formula, symmetry, method, calculated least direct gap [eV]
Ba3Al3N5, P-1, r²SCAN, 2.23
Ag3HgI3, #12, HSE, 2.42
KNaMnO2, #12, r2SCAN+U, 0.92
In3SbS6, #11, r2SCAN+rVV10, 1.34